Formula; Space group; Case; Functional; Remark; Energy of substitution [eV]
Rb4Cl3Br; I4/mmm; Ba substituting for Rb (next to 2 Br and 4 Cl), 1 in 16; PBEsol; -; 0.6
BaRh3Ge2; Imma; Ga atom occupying a Ge lattice site, 1 in 12; MACE-MPA-0 (machine-learned potential); -; 0.1
Ti4BiN2S; P-6m2; Sn atom occupying a Ti lattice site (site 1 of 2), 1 in 16; PBEsol; -; 6.1
U2Co2Al; P4/mbm; Mn atom occupying a Co lattice site, 1 in 12; r2SCAN+rVV10; -; 0.2
Bi2Si3O9; P63/m; Ir atom occupying a Bi lattice site, 1 in 4; vdW-DF-cx; doubtful: it includes the strain energy of another functional's geometry; 4.1
Sr2SnO2S2; C2/m; Br atom occupying a S lattice site, 1 in 8; LDA; doubtful: it includes the strain energy of another functional's geometry; 0.5
InGa4N5; Cm; Si substituting for Ga (site 3 of 4), 1 in 12; HSE06; doubtful: it includes the strain energy of another functional's geometry; -0.1
Ba3Mg4Zn4; I-42m; La atom occupying a Ba lattice site, 1 in 9; HSE06; -; -0.1
RbKAuP; Ama2; Si atom occupying a P lattice site, 1 in 8; r2SCAN+rVV10; doubtful: it includes the strain energy of another functional's geometry; 1.7
ordered In2.5Al0.5N2As; P3m1; Pb atom occupying an In lattice site (site 1 of 5), 1 in 15; r2SCAN; -; 0.9
ordered Ta0.25Nb0.75Al3; P2/m; Ge atom occupying an Al lattice site (site 1 of 6), 1 in 24; HSE06; -; 0.7
HfNi2B2; I4/mmm; Ti atom occupying a Hf lattice site, 1 in 5; HSE06; -; 0.4
hexagonal YGaO3; P63cm; Rh atom occupying a Ga lattice site, 1 in 6; HSE06; -; 4.0
keatite (silicon dioxide); -; As atom occupying a Si lattice site (site 1 of 2), 1 in 12; SCAN; doubtful: it includes the strain energy of another functional's geometry; 6.9
In4Al2N3P3; Cm; S atom occupying a P lattice site (next to 2 Al and 2 In), 1 in 9; LDA; doubtful: it includes the strain energy of another functional's geometry; -1.5
TaRuCu2; I4/mmm; Mo atom occupying a Ru lattice site, 1 in 9; HSE06; doubtful: it includes the strain energy of another functional's geometry; 1.7